Compound, System, Theory, Remark, ΔE_ads relative to the clean surface (positive = weaker adsorption) [eV]
Si2H6 adsorbed on Si-terminated TaSi2(10-12) precovered with 15.7 F per nm², 1.53 nm² cell, RPBE//rev-vdW-DF2, the same calculation in rev-vdW-DF2 missed its lab check on clean surfaces; the surface itself rearranges; the layer rearranges into a lower form than its reference; it may split as it lands; an adsorbate has partly split; the layer has a lower arrangement that the search missed; the search may have missed a lower arrangement of the layer; may include a further rebuilding of the surface; it binds differently on the clean surface, 0.74
Ir(CH2CHCH2)(CO)3 on CH2CHCH2-precovered Ir(111) (3.1 CH2CHCH2/nm²), 1.61 nm² cell, optB88-vdW//rev-vdW-DF2, the same calculation in rev-vdW-DF2 missed its lab check on clean surfaces; a bond is so stretched that an adsorbate may be little more than its pieces; a ligand is bound by another atom than usual; an adsorbed state may be short-lived; it may split as it lands, 0.95
atomic I adsorbed on Ni/Si-terminated NiSi(111) precovered with 1.9 acac per nm², "1.54 nm² cell, acac: acetylacetonate", optB88-vdW//rev-vdW-DF2, the same calculation in rev-vdW-DF2 missed its lab check on clean surfaces; the clean surface's cell may differ in width, 0.00
SiH4/Si-terminated NbSi2(10-12) with an Br precoverage of 6.5 nm⁻², 1.53 nm² cell, optB88-vdW//rev-vdW-DF2, the same calculation in rev-vdW-DF2 missed its lab check on clean surfaces; the surface itself rearranges; an adsorbed state may be short-lived; it binds differently on the clean surface, 0.41